crystal  system  theory  remark  core-level C 1s binding-energy shift (relative to C bonded to 3 H and Zn in gaseous ZnMe2) [eV]
hydrogen-passivated Si(100)-2×1 surface with a single H on every dimer atom  C atom (in CH3; bonded to 3 H, and to Si of the surface) of reacted ZnMe2 (split into CH3Zn (on Si) and CH3 (on Si)), areal coverage of 0.85 per square nanometer  HSE06 ΔSCF on r²SCAN+rVV10 geometries  not checked against measurements; other products may be lower  -0.53